Computed values

compound  symmetry  theory  μ_0M_s [T]
ahrensite (ferrous orthosilicate)  -  r2SCAN+U  0.00
F6GeMoTl2  Fm-3m  r2SCAN+U  0.00